First-principles data

Formula & Space group & Case & Method & WF [eV] \\
\hline
orthorhombic Ni2YZn & Pmma, No. 51 & (001) surface plane, slab thickness = 19.6 Å & SG4 & 3.4 \\
tetragonal Co4Ge6Hf & I-42m, No. 121 & (100) surface plane, slab thickness = 9.2 Å & HSE06 & 4.5 \\
tetragonal La3N6V2 & I4/mmm, No. 139 & (101) surface plane, slab thickness = 3.8 Å & PBEsol & 2.6 \\
tetragonal La4PdRh & P4/mcc, No. 124 & (101) surface plane, slab thickness = 4.7 Å & r²SCAN+SOC & 2.7 \\
orthorhombic Au3BiIn2 & Cmcm, No. 63 & (010) surface plane, slab thickness = 7.7 Å & PBEsol & 4.1 \\
rhombohedral CoPd3 & R-3m, No. 166 & (11-20) surface plane, slab thickness = 5.4 Å & PBEsol & 4.9 \\
TiNbRu3Al & Amm2 & (010) surface, 6.4 Å film & r2SCAN & 4.6 \\
tetragonal CoFePt & I4mm, No. 107 & (110) surface plane, slab thickness = 7.6 Å & HSE06 & 4.6 \\